DFT results

Crystal & Symmetry & System & Theory & Calculated minimum direct band gap [eV] \\
\hline
KLiMgS2 & I-4m2 & - & CAM-B3LYP & 7.360 \\
CdTiSeO$_{6}$ & P312 & on the lattice of CdTiTeO6 & PBEsol & 1.395 \\
Au$_{2}$CdSiS$_{4}$ & Pmn2$_{1}$ & - & HSE06 & 2.691 \\
Ba2Sr2P2O & I4/mmm & +2% biaxial strain in the (001) plane & RS-DDH & 1.462 \\